Calculated properties

## COOH adsorbed on a (110) molybdenum surface already carrying 2.3 acetylacetonate groups per square nanometer, 1.75 nm² cell, acac: acetylacetonate
r2SCAN+rVV10//rev-vdW-DF2 results
remark: the same calculation in rev-vdW-DF2 missed its lab check on clean surfaces; the layer has a lower arrangement that the search missed; the clean surface's cell may differ in width
ΔΔE_ads vs. clean surface (positive = weaker binding): 0.37 eV

## Ru(hfac)2(CO)2 adsorbed on Ru(0001) precovered with 13.2 Al per nm², 1.59 nm² cell, hfac: hexafluoroacetylacetonate
optB88-vdW//rev-vdW-DF2 results
remark: the same calculation in rev-vdW-DF2 missed its lab check on clean surfaces; the surface itself rearranges; an adsorbed state may be short-lived; the search may have missed a lower arrangement of the layer; the clean surface was searched harder than the layer
ΔΔE_ads vs. clean surface (positive = weaker binding): 0.47 eV